Calculated properties

| compound | case | functional | remark | Et − Ev (+2/0), GaAs [eV] |
|---|---|---|---|---|
| oxygen vacancy (V_O) close to the interface of gallium-terminated GaAs(001) with Al2O3 | 5.9 Å into the amorphous Al2O3 from interface 2, the lower cation-terminated (001) face of GaAs against Al2O3, at a site bonded to 3 Al | TASK | one site in one model; includes a wider rearrangement of the stack; a lower structure may be missing; the same calculation in HSE06 missed its lab check | 1.48 |